DFT results

formula, symmetry, case, functional, ε_∞ (IPA)
Cd2HO5P, P-1, "gap: HSE06, wavelength: 589, thickness: 500", r2SCAN+rVV10 with independent particles and HSE06's gap, 2.89
wurtzite boron monoarsenide, P63mc, "gap: HSE06, wavelength: 589, thickness: 500", r2SCAN with independent particles and HSE06's gap, 8.51